Computed values

We ran optB88-vdW//rev-vdW-DF2 on I adatom on Rh(111) already carrying 9.9 F atoms/nm² (periodic surface cell of 1.01 square nanometres) (remark: the same calculation in rev-vdW-DF2 missed its lab check on clean surfaces) and found that its adsorbate binding energy (negative = attractive) is -2.88 eV and its adsorption energy difference from the bare surface (positive if weaker) is 0.43 eV.

We ran optB88-vdW//rev-vdW-DF2 on SiH$_2$I$_2$ on the Si-terminated tetragonal MoSi$_2$(112) surface at an initial Cl coverage of 8.1 atoms/nm² (periodic surface cell of 1.24 square nanometres) (remark: the same calculation in rev-vdW-DF2 missed its lab check on clean surfaces; the surface itself rearranges; the layer has a lower arrangement that the search missed; may include a further rebuilding of the surface) and found that its adsorbate binding energy (negative = attractive) is -0.63 eV and its adsorption energy difference from the bare surface (positive if weaker) is 0.08 eV.

We ran RPBE//rev-vdW-DF2 on CoH(PF$_3$)$_4$ adsorbed on the Si-terminated CoSi$_2$(111) surface precovered with 6.1 Si atoms/nm² (periodic surface cell of 1.49 square nanometres) (remark: the same calculation in rev-vdW-DF2 missed its lab check on clean surfaces) and found that its adsorbate binding energy (negative = attractive) is 0.34 eV and its adsorption energy difference from the bare surface (positive if weaker) is 0.07 eV.

We ran ωB97M-V//r²SCAN+rVV10 on NH$_2$/Ge(111):H, with each top-layer Ge bonded to a single H (molecularly adsorbed at 0.80 per nm²) (remark: not checked against measurements; at best metastable, as a reacted form is lower in r2SCAN+rVV10; a bond of the surface opens) and found that its electronic adsorption energy ΔE$_{ads}$, exothermic negative is -0.83 eV.

When Al(CH$_3$)$_2$Cl adsorbed on (110)-oriented, Al/Rh-terminated RhAl after prior adsorption of 3.0 CH$_2$CHCH$_2$ per nm² (periodic surface cell of 1.01 square nanometres) is calculated with rev-vdW-DF2 (remark: this method missed its lab check on clean surfaces), the adsorbate binding energy (negative = attractive) is -1.47 eV and the adsorption energy difference from the bare surface (positive if weaker) is 0.15 eV.

When N$_2$H$_4$ on PF$_3$/Ir(111) at a precoverage of 2.9 PF$_3$/nm² (periodic surface cell of 1.03 square nanometres) is calculated with RPBE//rev-vdW-DF2 (remark: the same calculation in rev-vdW-DF2 missed its lab check on clean surfaces), the adsorbate binding energy (negative = attractive) is -0.76 eV and the adsorption energy difference from the bare surface (positive if weaker) is -0.02 eV.

We ran rev-vdW-DF2 on Ru(tmm)(CO)3 adsorbed on Al/Ru-terminated RuAl(110) (tmm: trimethylenemethane) (remark: this method missed its lab check; a pose with a barely broken bond is lower; some starts fell apart, so it may be short-lived) and found that its adsorbate binding energy (negative = attractive) is -3.09 eV and its E$_f$ (vs. Ru(s), CH$_4$(g), H$_2$O(g), H$_2$(g)) is 7.18 eV.

When WCl$_5$ on the siloxane-terminated α-quartz SiO$_2$(0001) surface (molecularly adsorbed at 0.70 per nm²) is calculated with HSE06-D3//r²SCAN+rVV10 (remark: not checked against measurements), the electronic adsorption energy ΔE$_{ads}$, exothermic negative is -0.63 eV.

We ran rev-vdW-DF2 on SiH$_3$N(CH$_3$)$_2$ adsorbed on Si-terminated Mo$_3$Si(110) precovered with 8.9 Cl per nm² (periodic surface cell of 1.35 square nanometres) (remark: this method missed its lab check on clean surfaces) and found that its adsorbate binding energy (negative = attractive) is -0.43 eV.

We ran rev-vdW-DF2//r²SCAN+rVV10 on O$_3$ adsorbed on zinc-blende ZnS(110) bearing a 1:1 H$_2$S:top-Zn layer in which one third of the H$_2$S is dissociated into SH and H (molecularly adsorbed at 0.82 per nm²) (remark: not checked against measurements; at best metastable, as a reacted form is lower in r2SCAN+rVV10) and found that its electronic adsorption energy ΔE$_{ads}$, exothermic negative is -0.47 eV.

We ran RPBE//rev-vdW-DF2 on Ni(EtCp)2 adsorbed on Ni/Si-terminated NiSi(111) precovered with 2.6 N(CH3)2 per nm² (periodic surface cell of 1.54 square nanometres) (remark: the same calculation in rev-vdW-DF2 missed its lab check on clean surfaces) and found that its adsorbate binding energy (negative = attractive) is 0.70 eV and its adsorption energy difference from the bare surface (positive if weaker) is 1.29 eV.

When clean monoclinic ZrO$_2$(001) substrate after OH adsorption (molecularly adsorbed at 0.93 per nm²) is calculated with r²SCAN+rVV10 (remark: not checked against measurements; the surface is metastable, as it has a lower form; a bond of the surface opens), the electronic adsorption energy ΔE$_{ads}$, exothermic negative is -2.53 eV.

We ran optB88-vdW//rev-vdW-DF2 on SiH$_2$I$_2$ adsorbed on Si-terminated NiSi$_2$(111) precovered with 7.8 Cl per nm² (periodic surface cell of 1.15 square nanometres) (remark: the same calculation in rev-vdW-DF2 missed its lab check on clean surfaces) and found that its adsorbate binding energy (negative = attractive) is -0.46 eV and its adsorption energy difference from the bare surface (positive if weaker) is 0.18 eV.

When BCl$_3$ on AlN(0001) where each top Al atom carries either OH (three in four) or H$_2$O (one in four) (molecularly adsorbed at 1.00 per nm²) is calculated with rev-vdW-DF2//r²SCAN+rVV10 (remark: not checked against measurements; the slab has an unscreened polarization field; the surface is metastable, as it has a lower form; a bond of the surface opens), the electronic adsorption energy ΔE$_{ads}$, exothermic negative is -1.78 eV.

When Si$_3$H$_8$ on Co/Si-terminated CoSi(100) with 0.6 iPr-dad nm⁻² preadsorbed (1.56 nm² cell, iPr-dad: 1,4-diisopropyl-1,4-diazabutadiene) is calculated with optB88-vdW//rev-vdW-DF2 (remark: the same calculation in rev-vdW-DF2 missed its lab check on clean surfaces; an adsorbate has partly split; an adsorbed state may be short-lived; it may split as it lands), the adsorbate binding energy (negative = attractive) is -3.23 eV.

We ran r²SCAN+rVV10 on WCl5 adsorbed on bare Ni(111) (coverage 1.20 per nm², intact) (remark: this method missed its lab check) and found that its electronic adsorption energy ΔE$_{ads}$, exothermic negative is -4.11 eV.

We ran r²SCAN+rVV10//rev-vdW-DF2 on CH4 adsorbed on Al/Ir-terminated IrAl(110) precovered with 7.8 CH3 per nm² (1.02 nm² cell) (remark: the same calculation in rev-vdW-DF2 missed its lab check on clean surfaces) and found that its adsorbate binding energy (negative = attractive) is -0.12 eV and its adsorption energy difference from the bare surface (positive if weaker) is 0.02 eV.

When Ti(NMe2)4 adsorbed on bare rutile SnO2(110) (molecularly adsorbed at 0.78 per nm²) is calculated with r²SCAN+rVV10 (remark: not checked against measurements; depends on the slab's thickness; at best metastable, as a reacted form is lower in r2SCAN+rVV10), the electronic adsorption energy ΔE$_{ads}$, exothermic negative is -2.65 eV.

We ran ωB97M-V//r²SCAN+rVV10 on BCl$_3$ on Cl- and NH-terminated β-Si$_3$N$_4$(0001) (6.0 and 6.0 per nm², respectively) (molecularly adsorbed at 0.67 per nm²) (remark: not checked against measurements) and found that its electronic adsorption energy ΔE$_{ads}$, exothermic negative is -0.32 eV.

We ran HSE06-D3//r²SCAN+rVV10 on SiHCl$_3$(ads) on freestanding ML-WS$_2$ (molecularly adsorbed at 0.72 per nm²) (remark: not checked against measurements) and found that its electronic adsorption energy ΔE$_{ads}$, exothermic negative is -0.62 eV.

We ran rev-vdW-DF2 on HCHO on the (110) surface of molybdenum precovered with 10.7 oxygen atoms per nm² (periodic surface cell of 1.12 square nanometres) (remark: this method missed its lab check on clean surfaces; the layer has a lower arrangement that the search missed) and found that its adsorbate binding energy (negative = attractive) is -2.02 eV.

We ran r²SCAN+rVV10//rev-vdW-DF2 on adsorbed AlF on Al-terminated NiAl(100) (remark: the same calculation in rev-vdW-DF2 missed its lab check) and found that its adsorbate binding energy (negative = attractive) is -2.88 eV and its formation energy relative to Al(s), HF(g) and H$_2$(g) is -2.42 eV.

We ran r²SCAN+rVV10//rev-vdW-DF2 on Ru(PF3)5 adsorbed on Ru(0001) precovered with 1.9 PF3 per nm² (1.59 nm² cell) (remark: the same calculation in rev-vdW-DF2 missed its lab check on clean surfaces) and found that its adsorbate binding energy (negative = attractive) is -0.93 eV and its adsorption energy difference from the bare surface (positive if weaker) is -0.15 eV.

When W(CH$_3$)$_6$ on the Si-terminated tetragonal WSi$_2$(112) surface at an initial I coverage of 4.8 atoms/nm² (periodic surface cell of 1.24 square nanometres) is calculated with rev-vdW-DF2 (remark: this method missed its lab check on clean surfaces), the adsorbate binding energy (negative = attractive) is -0.37 eV and the adsorption energy difference from the bare surface (positive if weaker) is 0.22 eV.

When clean monoclinic HfO$_2$($\bar{1}$11) substrate after NH adsorption (molecularly adsorbed at 0.76 per nm²) is calculated with RPBE-D3//r²SCAN+rVV10 (remark: not checked against measurements), the electronic adsorption energy ΔE$_{ads}$, exothermic negative is -2.17 eV.

When acetylacetone (enol) adsorbed on GaN(10-10), with one OH on each top Ga and one H on each top N (molecularly adsorbed at 1.01 per nm²) is calculated with HSE06-D3//r²SCAN+rVV10 (remark: not checked against measurements), the electronic adsorption energy ΔE$_{ads}$, exothermic negative is -0.73 eV.

When CH4 adsorbed on Si-terminated PtSi(011) (axes b < a < c) precovered with 3.8 CH3 per nm² (periodic surface cell of 1.58 square nanometres) is calculated with rev-vdW-DF2 (remark: this method missed its lab check on clean surfaces), the adsorbate binding energy (negative = attractive) is -0.17 eV and the adsorption energy difference from the bare surface (positive if weaker) is -0.03 eV.

When adsorbed MoOBr on Si-terminated Mo$_5$Si$_3$(110) is calculated with rev-vdW-DF2 (remark: this method missed its lab check), the adsorbate binding energy (negative = attractive) is -5.16 eV and the E$_f$ (vs. Mo(s), HBr(g), H$_2$O(g), H$_2$(g)) is -1.76 eV.

When H2 adsorbed on Ni-terminated δ-Ni2Si(100) (axes b < a < c) precovered with 2.9 PF3 per nm² (1.05 nm² cell) is calculated with r²SCAN+rVV10//rev-vdW-DF2 (remark: the same calculation in rev-vdW-DF2 missed its lab check on clean surfaces), the adsorbate binding energy (negative = attractive) is -0.78 eV and the adsorption energy difference from the bare surface (positive if weaker) is -0.05 eV.

When AlH2(CH3) adsorbed on Al-terminated D023-ZrAl3(110) is calculated with RPBE//rev-vdW-DF2 (remark: the same calculation in rev-vdW-DF2 missed its lab check), the adsorbate binding energy (negative = attractive) is -1.76 eV and the formation energy relative to Al(s), CH$_4$(g) and H$_2$(g) is -0.21 eV.

When IrF6 adsorbed on Si-terminated IrSi(011) (axes b < a < c) precovered with 7.6 CH3 per nm² (1.57 nm² cell) is calculated with rev-vdW-DF2 (remark: this method missed its lab check on clean surfaces; the layer rearranges into a higher form than its reference, and a lower one may exist), the adsorbate binding energy (negative = attractive) is -2.94 eV.

When RuCp2 adsorbed on bare α-Al2O3(1-102) (molecularly adsorbed at 0.82 per nm²) is calculated with r²SCAN+rVV10 (remark: not checked against measurements), the electronic adsorption energy ΔE$_{ads}$, exothermic negative is -0.80 eV.